Computed values

crystal	system	theory	remark	maximum total electron-impact ionization cross section [Å²]
gaseous AlMe2I	name: iododimethylaluminium	binary-encounter-Bethe (BEB) theory on G0W0 levels//ωB97X-D3(BJ)	this method missed its lab check	15.2